Computed values

- Nb2Ta2TeSe7, ultrathin sheet: DFT-PBE N(E) within ~0.4 eV of EF 0.539 states/eV per atom
- NdLaTe6, sheet: DFT (r2SCAN) N(E) within ~0.4 eV of EF 0.368 states/eV per atom, spin polarisation near the Fermi level 15.43 %, largest single-site spin moment (m_max) 3.116 Bohr magnetons
- HfZr2N3 (P-3m1): PBE+SOC N(E) within ~0.4 eV of EF 0.304 states/eV per atom
- Nb4C3N (P-6m2, No. 187): SCAN N(E) within ~0.4 eV of EF 0.617 states/eV per atom
- 1T-TiS2, ε_biaxial = +1.5%, strain plane (0001): GFN1-xTB (tight binding) (remark: doubtful: it relaxed to a cell whose proportions differ from the given one's by over 8%) N(E) within ~0.4 eV of EF 0.535 states/eV per atom
- LiSb (P4/mmm, No. 123), neutral antimony interstitial (Sb_i), 32-atom supercell: DFT (r2SCAN) N(E) within ~0.4 eV of EF 0.308 states/eV per atom
- VSe(11-20) surface (P63/mmc, No. 194), d_slab = 3.6 Å: DFT-PBEsol (remark: not the ground state) N(E) within ~0.4 eV of EF 1.067 states/eV per atom, spin polarisation near the Fermi level 41.11 %, largest single-site spin moment (m_max) 1.835 Bohr magnetons
- Al4N2SbP (Pm, No. 6): DFT (r2SCAN) N(E) within ~0.4 eV of EF 0.108 states/eV per atom
- VTiNbTaSe8 (P-1, No. 2): vdW-DF-C09 N(E) within ~0.4 eV of EF 0.570 states/eV per atom, spin polarisation near the Fermi level 29.39 %, largest single-site spin moment (m_max) 1.585 Bohr magnetons
- NbTi4N5 (C2/m, No. 12), neutral boron interstitial defect (B_i), 30-atom supercell: DFT (r2SCAN) N(E) within ~0.4 eV of EF 0.373 states/eV per atom
- hexagonal Laves phase Al2Zr, neutral aluminum vacancy (V_Al) (site 2 of 2), 36-atom supercell: DFT (r2SCAN) N(E) within ~0.4 eV of EF 0.475 states/eV per atom
- GeSiCSn (R3m, No. 160), antimony at the tin position (Sb_Sn), 1 of 7 replaced: DFT-PBEsol N(E) within ~0.4 eV of EF 0.147 states/eV per atom